formula & space group & theory & result & experiment \\
\hline
Ba$_{2}$SbI & P4/mmm & PET-MAD-S 1.6 (machine-learned potential) & elastic stiffness coefficient c$_{44}$ 8.20 GPa; VRH Poisson's ratio 0.272; longitudinal sound velocity v$_{l}$ (polycrystalline) 3.138 km s⁻¹; transverse sound velocity v$_{t}$ of the polycrystalline aggregate 1.756 km s⁻¹; θ$_{D}$^el 164.7 K & - \\
HfAuGe & I4/mmm & PET-MAD-S 1.6 (machine-learned potential) & elastic stiffness coefficient c$_{44}$ 29.56 GPa; VRH Poisson's ratio 0.358; longitudinal sound velocity v$_{l}$ (polycrystalline) 3.869 km s⁻¹; transverse sound velocity v$_{t}$ of the polycrystalline aggregate 1.820 km s⁻¹; θ$_{D}$^el 232.5 K & - \\
Pd & Fm$\bar{3}$m & DFT-PBE & elastic stiffness coefficient c$_{44}$ 65.13 GPa & C44 = 71.2 GPa (0 K, adiabatic) \\
Au & Fm-3m & DFT-PBEsol & elastic stiffness coefficient c$_{44}$ 35.71 GPa; VRH Poisson's ratio 0.435; longitudinal sound velocity v$_{l}$ (polycrystalline) 3.294 km s⁻¹; transverse sound velocity v$_{t}$ of the polycrystalline aggregate 1.118 km s⁻¹; θ$_{D}$^el 147.3 K & C44 = 42 GPa (fcc), Poisson's ratio = 0.42 (hard drawn), longitudinal speed of sound = 3240 m/s, or 3.24 km/s (293 K, hard-drawn), transverse speed of sound = 1200 m/s (293 K, hard-drawn), Debye temperature = 164 K (calorimetric) \\
Mg$_{2}$Co$_{3}$Ni$_{3}$C$_{2}$ & P$\bar{4}$m2 & PET-OMat-S (machine-learned potential) & elastic stiffness coefficient c$_{44}$ 60.04 GPa & - \\
TaSi$_{3}$C$_{2}$Ge$_{2}$ & P3m1 & PET-MAD-S 1.6 (machine-learned potential) & elastic stiffness coefficient c$_{44}$ 45.45 GPa; VRH Poisson's ratio 0.308; longitudinal sound velocity v$_{l}$ (polycrystalline) 5.866 km s⁻¹; transverse sound velocity v$_{t}$ of the polycrystalline aggregate 3.092 km s⁻¹; θ$_{D}$^el 408.1 K & - \\
rock-salt TiN & Fm-3m & DFT-PBEsol & elastic stiffness coefficient c$_{44}$ 171.0 GPa; VRH Poisson's ratio 0.227; longitudinal sound velocity v$_{l}$ (polycrystalline) 10.15 km s⁻¹; transverse sound velocity v$_{t}$ of the polycrystalline aggregate 6.032 km s⁻¹; θ$_{D}$^el 945.5 K & C44 = 163 GPa (cubic), Poisson's ratio = 0.23 (298 K), longitudinal speed of sound = 9.4 km/s (Brillouin scattering), transverse speed of sound = 5.72 km/s (Brillouin scattering), Debye temperature = 636 K (B1, calorimetric, computed per mole of metal atoms only, low-temperature specific heat) \\
BeMgO$_{2}$ & P3m1 & SevenNet-0 (machine-learned potential) & elastic stiffness coefficient c$_{44}$ 40.10 GPa & - \\
wurtzite InAs & P63mc & PET-OMAD-S (machine-learned potential) & elastic stiffness coefficient c$_{44}$ 21.41 GPa; VRH Poisson's ratio 0.299; empirical Vickers hardness estimate 3.669 GPa; longitudinal sound velocity v$_{l}$ (polycrystalline) 3.900 km s⁻¹; transverse sound velocity v$_{t}$ of the polycrystalline aggregate 2.088 km s⁻¹; θ$_{D}$^el 227.9 K & InAs (F-43m): Poisson's ratio = 0.28 (polycrystal), longitudinal speed of sound = 4.35 km/s, transverse speed of sound = 2.35 km/s; InAs (sphalerite, F-43m): Vickers hardness = 3.3 GPa, Debye temperature = 249 K (0 K) \\
Ag$_{2}$YInS$_{4}$ & I$\bar{4}$ & SevenNet-l3i5 (machine-learned potential) & elastic stiffness coefficient c$_{44}$ 15.02 GPa; VRH Poisson's ratio 0.398; longitudinal sound velocity v$_{l}$ (polycrystalline) 3.814 km s⁻¹; transverse sound velocity v$_{t}$ of the polycrystalline aggregate 1.568 km s⁻¹; θ$_{D}$^el 177.2 K & - \\
KSrI$_{3}$ & P4/mbm & PET-OMAD-S (machine-learned potential) & elastic stiffness coefficient c$_{44}$ 3.34 GPa; VRH Poisson's ratio 0.394 & - \\
Co$_{3}$PtSi$_{4}$ & R3 & GFN1-xTB (tight binding) & elastic stiffness coefficient c$_{44}$ 57.71 GPa & - \\